First-principles data

YTaSi (space group I4/mmm)
functional: r²SCAN
net magnetic moment: 0.00 μB per atom

ordered SnTe0.8S0.2 (space group I4/mmm)
functional: r2SCAN+rVV10
mean Bader basin volume (Sn): 25.3 Å³
mean Bader basin volume (Te): 36.7 Å³
mean Bader basin volume (S): 29.9 Å³

Ca8PtSn2 (space group C2/m)
functional: r²SCAN
absorption of a small sphere in water (400 to 700 nm): 23 μm²/μm³
absorption of a small sphere in water (700 to 1350 nm): 6.9 μm²/μm³

K2ZnGeTe4 (space group I-42m)
functional: r2SCAN+rVV10
formation energy: -0.72 eV per atom

scandium monotelluride (ScTe) (space group P-6m2)
functional: r2SCAN+rVV10
magnetisation: 0.20 T
spin polarisation at Fermi level: -14 %

iron(II) ultraphosphate (FeP4O11) (space group P-1)
functional: r2SCAN+U
shear modulus: 29.1 GPa
Young's modulus: 66.5 GPa
Poisson ratio: 0.14
density: 2.90 g/cm³
hydrostatic bulk modulus: 30.6 GPa
universal anisotropy index: 0.38

Y2Rh3Si5 (space group Ibam)
functional: r²SCAN
formation energy: -1.02 eV per atom

CrSnVO6 (space group P42nm)
functional: r2SCAN+U
bulk over shear modulus: 2.10
longitudinal sound speed: 8.03 km/s
transverse sound speed: 4.33 km/s
mean sound speed: 4.84 km/s
Debye temperature: 657 K
minimum lattice thermal conductivity: 1.9 W/(m K)

C18H12BrN5O (space group P-1)
functional: r2SCAN+rVV10
mean Bader basin volume (C): 9.8 Å³
mean Bader basin volume (H): 6.2 Å³
mean Bader basin volume (O): 17.2 Å³
mean Bader basin volume (N): 14.8 Å³
mean Bader basin volume (Br): 35.7 Å³

Mg3Ag4Zn2 (space group C2/m)
functional: r²SCAN
formation energy: -0.12 eV per atom

Sr2Rh3Pt (space group R-3m)
functional: r²SCAN
interband ε2 (3 eV): 9.2
interband ε2 (5 eV): 6.0

LiPdAl2 (space group Fm-3m)
functional: r²SCAN
remark: metallic, and in good metals electrons carry most of the heat
electronic thermal conductivity by Wiedemann Franz at 300 K: 130 W/(m K)
bulk over shear modulus: 1.86
longitudinal sound speed: 6.30 km/s
transverse sound speed: 3.53 km/s
mean sound speed: 3.92 km/s
Debye temperature: 486 K
minimum lattice thermal conductivity: 1.3 W/(m K)

YTi2Ir3 (space group P4/mmm)
functional: r²SCAN
unscreened plasma energy of free electrons: 2.52 eV
least unscreened plasma energy over polarisations: 1.92 eV
lowest plasmon: 12.82 eV
sunlight absorbed by an opaque piece: 44 %
daylight through a 10 nm film: 17 %
width of hyperbolic range: 0.00 eV

Pd5CuBi2 (space group Pmma)
functional: r²SCAN
volume: 17.1 Å³ per atom

Ca6AuN3Br2 (space group P-3m1)
functional: r²SCAN
distance to the next valence band: 0.00 eV

Fe2P-type dinickel phosphide
functional: r²SCAN
states at the Fermi level: 0.64 per eV per atom

C13H11ClO3 (space group P21)
functional: r2SCAN+rVV10
gap slope with pressure: -91.5 meV/GPa
calculated gap slope with log volume: 1.12 eV
calculated least direct gap slope with log volume: 0.52 eV
hydrostatic bulk modulus: 12.2 GPa

RbDy2Cl7 (space group Pnma)
functional: r2SCAN+rVV10
field gradient Vzz (Rb): 2.34 ×10²¹ V/m²
field gradient's asymmetry (Rb): 0.04
quadrupole coupling size (Rb): 7.54 MHz
highest NQR line (Rb): 3.77 MHz

La5BiTe4 (space group I4/mmm)
functional: r2SCAN+rVV10
wavelength (dip in reflectance): 720 nm
reflectance (dip in reflectance): 21 %

Cu4Ag (space group Pmmn)
functional: r²SCAN
mean Bader basin volume (Cu): 11.7 Å³
mean Bader basin volume (Ag): 16.7 Å³

TiPd3Cu (space group Cmcm)
functional: r²SCAN
interband ε2 (0.5 eV): 61
interband ε2 (0.75 eV): 31
interband ε2 (1 eV): 33
interband ε2 (1.25 eV): 33
interband ε2 (1.5 eV): 35
interband ε2 (2 eV): 30

Nb14MoIr (space group P4/mmm)
functional: r²SCAN
mean Bader charge (Nb): 0.19 e
mean Bader charge (Mo): -0.70 e
mean Bader charge (Ir): -1.96 e

C12H16N3O2 (space group C2/c)
functional: r2SCAN+rVV10 shifted to the HSE06 gap
onset of direct absorption at 1 per μm: 2.93 eV
calculated onset above band gap: 0.37 eV
onset of direct absorption at 10 per μm: 2.99 eV
direct absorption at 589 nm: 0.00 per μm
efficiency of an ideal solar cell 0.5 μm thick by direct absorption: 2.8 %

La3Ir2 (space group P-3m1)
functional: r²SCAN
permittivity at 633 nm (ε1): 12
permittivity at 633 nm (ε2): 12

Ni3PtCu (space group C2/m)
functional: r²SCAN
states at the Fermi level per eV per atom of its element (Ni 3d): 1.06
states at the Fermi level per eV per atom of its element (Pt 5d): 0.62
states at the Fermi level per eV per atom of its element (Cu 3d): 0.21

LiIn3F6 (space group Fm-3m)
functional: r²SCAN
electrons per atom (filled shells, In 5s): 1.3
band centre from the valence band top (filled shells, In 5s): -1.83 eV
electrons per atom (filled shells, In 5p): 0.5
band centre from the valence band top (filled shells, In 5p): -4.61 eV
electrons per atom (filled shells, F 2p): 5.6
band centre from the valence band top (filled shells, F 2p): -4.00 eV

In2SnSbTe4 (space group P2/m)
functional: r2SCAN+rVV10
reflectance (450 nm): 68 %
reflectance (550 nm): 68 %
reflectance (633 nm): 69 %
reflectance (650 nm): 67 %

YSc2Sn (space group P4/mmm)
functional: r²SCAN
states at the Fermi level: 0.64 per eV per atom

Zr5P2Se4 (space group R-3m)
functional: r2SCAN+rVV10
field gradient Vzz (P): 0.04 ×10²¹ V/m²

C8H14O10S2 (space group P2_1)
functional: r2SCAN+rVV10
distance to the next valence band: 0.09 eV

Sc2ZnAl2 (space group P4/mbm)
functional: r²SCAN
electrons per atom (filled shells, Sc 3d): 1.9
band centre from the Fermi level (filled shells, Sc 3d): -1.24 eV
electrons per atom (filled shells, Zn 3d): 9.9
band centre from the Fermi level (filled shells, Zn 3d): -7.38 eV
electrons per atom (filled shells, Al 3p): 2.7
band centre from the Fermi level (filled shells, Al 3p): -2.51 eV

Y3PdN (space group Cmcm)
functional: r²SCAN
nearest neighbours (Y–N): 2.44 Å
nearest neighbours (Y–Pd): 2.95 Å